DFT results

Q: What does DFT-LDA give for polar orthorhombic (Pca21) ZrO2 with La on 12.5% of the cation sites and Mo on 6.25% of the cation sites (stress-free, one quasi-random Zr26La4Mo2O64 cell, single domain, axis 1 the long one and 3 along the polarization as counted from fluorite) (remark: not checked against measurements)?
A: The piezoelectric constant d33,f of a clamped film (along c) is -7.03 pm/V.

Task: estimate the r2SCAN meta-GGA result for HfO2 (polar orthorhombic, No. 29) doped with Sc and P on 6.25% and 6.25% of the cation sites respectively (at zero stress, single quasirandom Hf28Sc2P2O64 supercell without domain walls, tensor axes: 1 long axis, 3 along P (P = 0 in fluorite)) (remark: not checked against measurements).
Answer: piezoelectric constant d33,f of a clamped film (along c) -3.81 pm/V